Computed values

With LDA, we obtain for the (100) facet of white tin (tin) (14.8 Å film) (remark: doubtful: it includes the strain energy of another functional's geometry) a surface energy of 0.64 J/m². In the lab, Sn (I41/amd) shows a mean surface energy of 0.685 J/m² (at the melting point).

With LDA, we obtain for Pd5InAs (P4/mmm) a density of states within about 0.4 eV of the Fermi level of 0.216 states/eV per atom.

With LDA, we obtain for a two-dimensional crystal of beta-H2NiO2 (2 layers) a largest spin moment on one atom of 1.554 μB.

With MACE-MPA-0 (machine-learned potential), we obtain for the neutral point defect Vac_O (site 4 of 4) in MgZn5O6 (R3) (24-atom cell, from the pure elements) a defect formation energy of 4.31 eV.